Task: estimate the DD-PBE0 on HSE06 geometries result for Ca on Zr's site next to Ti on Zr's site in monoclinic ZrO2 (space group P21/c) (charge -1, spin 1/2, about C1 symmetry, nucleus: Zr with 7 O at 1.99 to 2.35 Å, 2.19 Å from the atom with the most spin) (remark: this charge is never the stable one; the isotropic part lacks core polarization).
Answer: Zr-91 spin-dipolar hyperfine constant A$_{dip}$ (A∥ = A$_{iso}$ + 2A_dip) -0.60 MHz

Task: estimate the HSE result for C on O's site next to Ta on Hf's site in HfZrO4 (space group Pc) (polar orthorhombic phase, Hf and Zr in alternate (001) planes, charge 0, spin 1/2, on the O site with 2 Hf and 1 Zr at a mean 2.11 Å, about C1 symmetry, nucleus: Zr with 6 O at 2.04 to 2.30 Å and 1 C at 2.26 Å, 2.26 Å from the atom with the most spin) (remark: hardly checked against measurements for such a metal; this charge is never the stable one; the isotropic part lacks core polarization).
Answer: Zr-91 spin-dipolar hyperfine constant A$_{dip}$ (A∥ = A$_{iso}$ + 2A_dip) -1.37 MHz